{"formula": "dried amorphous SiO2, with strained, exposed Si and 1.4 free OH per nm²", "case": "I atom (in HfI4; bonded to Hf, and to Si of the surface) of reacted HfI4 (inserted into a surface Si-O bond), coverage 0.69 per nm²", "xc": "PBEsol ΔSCF on r²SCAN+rVV10 geometries", "remark": "not checked against measurements; one small patch, and a learned potential made the glass; the surface is metastable, as it has a lower form; other products may be lower", "core-level I 3d5/2 binding-energy shift (relative to I bonded to Hf in gaseous HfI4) [eV]": -0.12}